{"compound": "VOF₃ (vanadyl trifluoride)", "space_group": "P2₁/c, no. 14", "method": "PBE+D3(BJ)", "enthalpy of formation [eV atom⁻¹]": -2.59}
{"compound": "LaRu₃Si₂", "space_group": "P6/mmm, no. 191", "system": "-0.8% biaxial strain parallel to (0001)", "method": "MACE-MPA-0 (machine-learned potential)", "energy difference ΔE with respect to the unstrained lattice [meV per atom]": 1.023, "mean in-plane stress (negative in compression) [GPa]": -1.190}
{"compound": "BiGa₂N₃", "space_group": "Cm, no. 8", "method": "PET-MAD-S 1.6 (machine-learned potential)", "bulk modulus [GPa]": 123}
{"compound": "CrB-type CuZr", "method": "GGA-PBE", "density of electronic states g(E) within roughly 0.2 eV on either side of the Fermi level [states/eV per atom]": 0.927}
{"compound": "Lu₂TaNbO₈", "space_group": "C2, no. 5", "method": "SevenNet-l3i5 (machine-learned potential)", "bulk modulus [GPa]": 153}
{"compound": "ZrSiO₄ (zirconium orthosilicate)", "space_group": "Cmmm, no. 65", "method": "HSE06@PBE", "calculated bandgap energy [eV]": 3.34, "observed": "ZrSiO4 (phase not stated): band gap = 6.5 eV (approximate)"}
{"compound": "LaAl₆", "space_group": "P4/nbm, no. 125", "method": "GGA-PBEsol", "volume per atom [A^3/atom]": 20.2}
{"compound": "Bi2SbTe3", "space_group": "P3m1", "method": "PBE+D3(BJ)", "enthalpy of formation [eV atom⁻¹]": -0.17}
{"compound": "cubic calcium hafnium oxide", "system": "at 3 gigapascals", "method": "GW (G₀W₀@LDA)", "calculated bandgap energy [eV]": 5.68}
{"compound": "hexagonal BaTiO3", "space_group": "P63/mmc", "system": "-3% biaxial strain in the (0001) plane, other dimensions held", "method": "MACE-MPA-0 (machine-learned potential)", "energy difference ΔE with respect to the unstrained lattice [meV per atom]": 28.01, "mean in-plane stress (negative in compression) [GPa]": -11.88}
{"compound": "zinc-blende Si₀.₅Sn₀.₅", "method": "rev-vdW-DF2", "remark": "doubtful", "me* [m0]": 0.03}
{"compound": "InAl₅N₅As", "space_group": "P3m1, no. 156", "method": "GGA-PBEsol", "volume per atom [A^3/atom]": 12.8}
{"compound": "In4AlGaSe3S3", "space_group": "Cm", "system": "-1% biaxial strain in the (001) plane", "method": "LDA", "remark": "doubtful", "me* [m0]": 0.24}
{"compound": "Ce3ZrO8", "space_group": "C2/m", "system": "at 10 GPa", "method": "SevenNet-l3i5 (machine-learned potential)", "remark": "without LO-TO splitting", "maximum zone-center phonon frequency (no LO-TO splitting) [cm^-1]": 599}
{"compound": "CrVS₄", "space_group": "P6̄m2, no. 187", "method": "LDA", "remark": "doubtful: it includes the strain energy of another functional's geometry", "enthalpy of formation [eV atom⁻¹]": -1.03}
{"compound": "Sc₃YB₂N₆", "space_group": "Cm, no. 8", "system": "-3% biaxial strain parallel to (100)", "method": "GGA-PBEsol", "volume per atom [A^3/atom]": 13.9}